cubic gallium antimonide (F$\bar{4}$3m), under (001)[100] shear, all other stress components relaxed | r2SCAN | strain normal to the plane (at 21% shear strain) 3.3 % | strain normal to the plane (at 24.5% shear strain) 3.8 % | strain normal to the plane (at 28% shear strain) 3.8 % | strain normal to the plane (at 31.5% shear strain) 2.3 %
acid dissociation [VO(NH$_3$)(H$_2$O)$_4$]²⁺ ⇌ [VO(NH$_3$)(OH)(H$_2$O)$_3$]⁺ + H⁺ in water | ωB97M-V/SMD//B3LYP-D4 with 12 explicit outer waters (remark: this method missed its lab check; the method's mean absolute error on like measurements is 1.6 log units) | pKa at 25 °C 5.2 | standard Gibbs energy of reaction at 25 °C 29.5 kJ/mol
cubic gallium phosphide (F$\bar{4}$3m), P-site O at the 30° Ga-core Shockley partial, Burgers vector 1/6⟨112⟩, line along ⟨110⟩, glide plane (111), core structure: glide set, with its core atoms paired along the line, one defect per 15.4 Å of line | HSE06 on r2SCAN geometries (remark: the same calculation in r2SCAN missed its lab check in Si; includes the potential of a charged line, which depends on the cell) | binding energy to the dislocation (positive if they attract, Fermi level 0.71 eV above the valence band) 0.88 eV | binding energy to the dislocation (positive if they attract, Fermi level 1.96 eV above the valence band) 0.80 eV
amorphous In-Ga-Zn oxide (In:Ga:Zn = 1:3:2), Ga atom (bonded to 4 O; 3.64 Å from the defect) at interstitial H (charge -1; as H on metal; nearest metals Zn at 1.6 Å, Ga at 1.9 Å, Ga at 2.7 Å, Zn at 2.7 Å and Zn at 3.6 Å) | r2SCAN (remark: not checked against measurements; a learned potential made the glass; usually not the lowest form at this charge; without the cell's charged background, about 0.2 eV higher per unit of positive charge; with the core hole its sign may differ) | initial-state Ga 1s binding-energy shift (relative to its element's mean in the defect-free film) -0.28 eV | initial-state Ga 1s binding-energy shift (relative to the same atom without the defect) -0.19 eV
cubic Ga$_3$AlP$_4$ (P$\bar{4}$3m), nickel interstitial defect, ordered phase of the alloy, optimal growth conditions for incorporation, Ni chemical potential -0.47 eV relative to its elemental reference | r2SCAN with HSE06 band edges (remark: a lower state may be missing; the defect may not keep this charge in a larger cell; not checked against measurements) | formation energy with Fermi level at valence band top (charge -1) 4.41 eV
hexagonal niobium disilicide (P6$_2$22), platinum diffusion via vacancies, substitutional on the Nb site, paired with a Nb vacancy, chemical potentials limited by the elemental phases or spontaneous vacancy formation, competing compounds neglected | RPBE on r2SCAN geometries (remark: the same calculation in r2SCAN missed its lab check; an upper bound; diffusion in real samples may be far faster) | activation energy of diffusion with equilibrium vacancies (Nb-rich) 7.88 eV | activation energy of diffusion with equilibrium vacancies (Si-rich) 6.29 eV
surface reaction CH$_3$OH_ads → CH$_3$O_ads + H_ads on Ru(0001) with 2.0 × 10¹⁴ cm⁻² of preadsorbed CH$_2$CHCHCH$_2$, slab cell with a surface area of 1.02 nm² | r2SCAN+rVV10//rev-vdW-DF2 (remark: the same calculation in rev-vdW-DF2 missed its lab check on clean surfaces' barriers; it binds differently on the clean surface) | energy of the transition state less that on the clean surface, both relative to the gas -0.04 eV
ZrSiO4 (I41/amd), Re on Zr's site | DD-RSH-CAM (remark: spin-orbit coupling matters here, and is left out; less sure for a partly filled d or f shell) | transition level above valence band (+3/+2) 1.41 eV | transition level below conduction band (+3/+2) 6.59 eV | transition level above valence band (+2/+1) 2.56 eV | transition level below conduction band (+2/+1) 5.44 eV | transition level above valence band (+1/0) 3.62 eV | transition level below conduction band (+1/0) 4.38 eV
Si vacancy near the SiO$_2$/Si(111) interface, Δz = 4.7 Å into Si from interface 2, site with coordination 4 (all Si) | TASK (remark: one site in one model; a nearby site is lower; a lower state of another sort isn't counted; includes a wider rearrangement of the stack; its rebonding leaves an atom further out short of a bond; not converged with the cell's size; the same calculation in HSE06 missed its lab check) | effective correlation energy U (charge +1) 0.40 eV
one O atom on free-standing graphene with a single C vacancy whose 3 rim atoms are replaced by N | rev-vdW-DF2 on r2SCAN+rVV10 geometries (remark: barely checked against measurements) | binding energy (at its deepest site, against the free atom, positive if bound) 3.30 eV | energy relative to ½ O2 (at its deepest site) -0.23 eV | energy relative to an adatom on the pristine sheet (at its deepest site) -1.12 eV
4H-silicon carbide (P6$_3$mc), substitutional gallium on the silicon site complexed with substitutional gallium on the silicon site, lowest-energy configuration for each charge state | r2SCAN (remark: the pair may not be bound; not checked against measurements) | lowest principal value of the elastic dipole (positive if it expands the crystal) (charge -2, Fermi level at the valence band top) 9.7 eV | middle principal value of the elastic dipole (positive if it expands the crystal) (charge -2, Fermi level at the valence band top) 10.4 eV | highest principal value of the elastic dipole (positive if it expands the crystal) (charge -2, Fermi level at the valence band top) 18.5 eV
polar orthorhombic (Pca21) Hf0.5Zr0.5O2 with Sc on 12.5% of the cation sites and compensating vacancies on 3.12% of the O sites, clamped to the polar phase's (001) plane at +2% biaxial strain, in its own lowest orientation, one quasi-random Hf14Zr14Sc4O62 cell | r2SCAN+rVV10 | effective coordination number of O 3.4 | mean bond length of O 2.139 Å
α-quartz SiO$_2$(0001) carrying 9.7 F per nm², etch step (*O)2SiF2 + F(g) → (*O)SiF3 + *O• (F• breaking the Si-O back bond, from the Si side), 1.44 nm² slab cell | transition-state theory on r2SCAN+rVV10 (remark: this method missed its lab check on barriers; semilocal DFT tends to lower or remove radicals' barriers) | log10 of the rate of crossing the barrier in s⁻¹ (from the gas at 1 Torr, per free site, 25 °C) 4.0 | log10 of the rate of crossing the barrier in s⁻¹ (from the gas at 1 Torr, per free site, 250 °C) 3.9 | log10 of the rate of crossing the barrier in s⁻¹ (from the gas at 1 Torr, per free site, 600 °C) 3.9 | log10 of the rate constant of crossing the barrier in s⁻¹ (from the adsorbed state, 25 °C) 7.2 | log10 of the rate constant of crossing the barrier in s⁻¹ (from the adsorbed state, 250 °C) 9.4 | log10 of the rate constant of crossing the barrier in s⁻¹ (from the adsorbed state, 600 °C) 10.6
fluorinated monoclinic ZrO2(-111), with 18.0 F per nm², reaction Zr* + 4 F* + HCl(g) → Zr vacancy + ZrF3Cl(g) + HF(g) at a top Zr atom (originally bonded to 6 F; already out on the surface, 6.4 Å from its lattice site), in a rebuilt form of the surface, 1.33 nm² cell | HSE06-D3(BJ)//r2SCAN+rVV10 (remark: r2SCAN+rVV10 missed its lab check on which materials etch; the surface has many rebuilt forms, and lower ones may exist; the surface is metastable, as it has a lower form) | overall reaction energy per atom removed 2.60 eV
gallium zinc oxide (amorphous, 1 Ga per 2 Zn), Zn atom (bonded to 4 O; 2.49 Å from the defect) at an O vacancy (charge +2; the missing O was bonded to 1 Ga and 3 Zn; nearest metals Zn at 2.1 Å, Ga at 2.3 Å, Zn at 2.5 Å, Zn at 2.7 Å and Zn at 2.9 Å) | LAK on r2SCAN geometries (remark: such values missed their lab check; a learned potential made the glass; includes a lasting rearrangement of the glass) | quadrupole coupling C_Q of ⁶⁷Zn 15.1 MHz
RhCl₃ + PH₃ → Rh(PH₂)Cl₂ + HCl TS (protolysis, gas phase), reaction in the triplet state | ωB97X-D3(BJ) | magnitude of the imaginary frequency 1044 cm-1 | total Hirshfeld charge on the first reactant's atoms -0.24 e | net spin population on the first reactant's atoms 2.06